Calculated properties

When gaseous [GaI3]2 (name: gallium triiodide dimer) is calculated with PBE0-D3(BJ)//ωB97X-D3(BJ), the IP_vert is 8.70 eV.